First-principles data

Task: estimate the r2SCAN with semicore states result for an O atom (bonded to 2 In, 1 Ga and 1 Zn at 1.81 to 2.45 Å) in amorphous InGaZnO₄ generated with a cooling rate of 270 K/ps (defect-free quenched configuration #5) (remark: such values missed their lab check; a learned potential made the glass).
Answer: quadrupole coupling C_Q of ¹⁷O 2.46 MHz